Computed values

RPBE on r2SCAN geometries run on IrO2 in P4_2/mnm, aluminum diffusing by the vacancy mechanism, on Ir's site, paired with a vacancy of Ir (remark: not checked against measurements) finished: E_b(solute–vacancy), with E_b > 0 for attraction = -0.02 eV
r²SCAN run on MoN in Pnma, nickel diffusing by the vacancy mechanism, on Mo's site, paired with a vacancy of Mo, axes b < c < a (remark: not checked against measurements; the perfect host can distort, which makes this less sure) finished: E_b(solute–vacancy), with E_b > 0 for attraction = 0.21 eV
r²SCAN run on ScAl3 in Pm-3m, indium diffusing by the vacancy mechanism, on Al's site, paired with a vacancy of Al (remark: not checked against measurements) finished: E_b(solute–vacancy), with E_b > 0 for attraction = 0.19 eV
r²SCAN run on TiSi2 in Fddd, tungsten diffusing by the vacancy mechanism, on Ti's site, paired with a vacancy of Ti, axes a < b < c (remark: not checked against measurements) finished: E_b(solute–vacancy), with E_b > 0 for attraction = 0.12 eV
r²SCAN run on Al2Cu in I4/mcm, silver diffusing by the vacancy mechanism, on Al's site, paired with a vacancy of Al (remark: not checked against measurements) finished: E_b(solute–vacancy), with E_b > 0 for attraction = 0.34 eV
PBEsol on r2SCAN geometries run on Ti5Si3 in P63/mcm, Sn migration by the vacancy mechanism, on Ti's site, paired with a vacancy of Ti (remark: not checked against measurements) finished: E_b(solute–vacancy), with E_b > 0 for attraction = 0.33 eV
RPBE on r2SCAN geometries run on WC in P-6m2, manganese diffusing by the vacancy mechanism, on C's site, paired with a vacancy of C (remark: not checked against measurements) finished: E_b(solute–vacancy), with E_b > 0 for attraction = 0.28 eV
PBEsol on r2SCAN geometries run on AlRu in Pm-3m, manganese diffusing by the vacancy mechanism, on Al's site, paired with a vacancy of Al (remark: not checked against measurements; the vacancy wasn't relaxed in its final electronic state) finished: E_b(solute–vacancy), with E_b > 0 for attraction = -0.05 eV
PBEsol on r2SCAN geometries run on TiAlN2 in I41/amd, Zn migration by the vacancy mechanism, an ordered alloy, on N's site, paired with a vacancy of N (remark: not checked against measurements) finished: E_b(solute–vacancy), with E_b > 0 for attraction = 0.71 eV
PBEsol on r2SCAN geometries run on Nb2N in P-31m, aluminum diffusing by the vacancy mechanism, on Nb's site, paired with a vacancy of Nb (remark: not checked against measurements) finished: E_b(solute–vacancy), with E_b > 0 for attraction = 0.08 eV
PBEsol on r2SCAN geometries run on TiRu in Pm-3m, molybdenum diffusing by the vacancy mechanism, on Ti's site, paired with a vacancy of Ti (remark: not checked against measurements) finished: E_b(solute–vacancy), with E_b > 0 for attraction = 0.20 eV
PBEsol on r2SCAN geometries run on WSi2 in I4/mmm, Cu migration by the vacancy mechanism, on W's site, paired with a vacancy of W (remark: not checked against measurements; may not be converged with the cell's size) finished: E_b(solute–vacancy), with E_b > 0 for attraction = 0.31 eV
PBEsol on r2SCAN geometries run on HfN in Fm-3m, nickel diffusing by the vacancy mechanism, on N's site, paired with a vacancy of N (remark: not checked against measurements) finished: E_b(solute–vacancy), with E_b > 0 for attraction = 0.11 eV
r²SCAN run on TiC in Fm-3m, manganese diffusing by the vacancy mechanism, on C's site, paired with a vacancy of C (remark: not checked against measurements) finished: E_b(solute–vacancy), with E_b > 0 for attraction = 0.07 eV
PBEsol on r2SCAN geometries run on AlNi in Pm-3m, hafnium diffusing by the vacancy mechanism, on Al's site, paired with a vacancy of Al (remark: not checked against measurements) finished: E_b(solute–vacancy), with E_b > 0 for attraction = 0.43 eV
r²SCAN run on CoSi2 in Fm-3m, nickel diffusing by the vacancy mechanism, on Co's site, paired with a vacancy of Co (remark: not checked against measurements) finished: E_b(solute–vacancy), with E_b > 0 for attraction = -0.01 eV
r²SCAN run on TiN in Fm-3m, sodium diffusing by the vacancy mechanism, on Ti's site, paired with a vacancy of Ti (remark: not checked against measurements) finished: E_b(solute–vacancy), with E_b > 0 for attraction = -0.03 eV
PBEsol on r2SCAN geometries run on TaC in Fm-3m, Al migration by the vacancy mechanism, on C's site, paired with a vacancy of C (remark: not checked against measurements) finished: E_b(solute–vacancy), with E_b > 0 for attraction = 0.10 eV
PBEsol on r2SCAN geometries run on Ta4N3 in I4/mmm, tantalum-vacancy-assisted migration of tantalum-site copper, an ordered alloy (remark: not checked against measurements) finished: E_b(solute–vacancy), with E_b > 0 for attraction = 0.32 eV
optB86b-vdW on r2SCAN geometries run on Ta2C in P-3m1, silver diffusing by the vacancy mechanism, on Ta's site, paired with a vacancy of Ta (remark: not checked against measurements) finished: E_b(solute–vacancy), with E_b > 0 for attraction = 0.99 eV
optB86b-vdW on r2SCAN geometries run on NiSi in Pnma, indium diffusing by the vacancy mechanism, on Si's site, paired with a vacancy of Si, axes b < a < c (remark: not checked against measurements) finished: E_b(solute–vacancy), with E_b > 0 for attraction = 0.17 eV
RPBE on r2SCAN geometries run on MoSi2 in I4/mmm, silver diffusing by the vacancy mechanism, on Si's site, paired with a vacancy of Si (remark: not checked against measurements; may not be converged with the cell's size) finished: E_b(solute–vacancy), with E_b > 0 for attraction = -0.27 eV
RPBE on r2SCAN geometries run on NbN in P-6m2, molybdenum diffusing by the vacancy mechanism, on Nb's site, paired with a vacancy of Nb (remark: not checked against measurements) finished: E_b(solute–vacancy), with E_b > 0 for attraction = 0.09 eV
optB86b-vdW on r2SCAN geometries run on TaSi2 in P6_222, tungsten diffusing by the vacancy mechanism, on Ta's site, paired with a vacancy of Ta (remark: not checked against measurements) finished: E_b(solute–vacancy), with E_b > 0 for attraction = 0.19 eV